Task: estimate the SevenNet-l3i5 (machine-learned potential) result for K2NiF4-type Ba<sub>2</sub>RuO<sub>4</sub>.
Answer: lowest zone-centre optic mode frequency (negative when imaginary) 85.25 cm^-1

Task: estimate the DFT-r2SCAN result for RhIr2 in I4/mmm.
Answer: DOS within ~0.2 eV of E<sub>F</sub> 0.964 states/eV per atom, ⟨v<sub>F</sub>⟩ 6.310 10⁵ m/s, polarization-averaged intraband plasma energy 9.454 eV, Drude ħω_p (ab-plane component) 9.753 eV, Drude ħω_p (c-axis component) 8.825 eV and ⟨ρλ⟩ (orientational average) 4.181 10⁻¹⁶ Ω m²

Task: estimate the DFT-PBEsol result for trigonal In<sub>4</sub>NPAs<sub>2</sub> in P3m1, trigonal ((10-10) in-plane biaxial strain of -1.5%).
Answer: lowest zone-centre optic mode frequency (negative when imaginary) 30.13 cm^-1

Q: What does r2SCAN+rVV10 give for tetragonal Zr<sub>2</sub>GeSiO<sub>8</sub> in I-4, tetragonal?
A: The calculated lowest direct band-gap energy E<sub>dir</sub> is 4.871 eV.

Task: estimate the SevenNet-l3i5 (machine-learned potential) result for cubic Y<sub>3</sub>SiC in Pm-3m, cubic.
Answer: lowest zone-centre optic mode frequency (negative when imaginary) 91.94 cm^-1

Task: estimate the DFT-PBEsol result for rhombohedral LaAgO<sub>3</sub> in R-3c, rhombohedral (in the unit cell of LaCuO<sub>3</sub>) (remark: without LO-TO splitting).
Answer: top zone-centre optical mode 795 cm^-1

Q: What does MEAM (force field) give for monoclinic Co<sub>2</sub>Fe<sub>3</sub> in C2/m, monoclinic ((001) in-plane biaxial strain of -1.2%) (remark: without LO-TO splitting)?
A: The top zone-centre optical mode is 316 cm^-1.

Q: What does r2SCAN+D3(BJ)-ATM give for monoclinic Ca<sub>4</sub>Cl<sub>5</sub>F<sub>3</sub> in Pm, monoclinic?
A: The electron band mass is 1.06 m₀.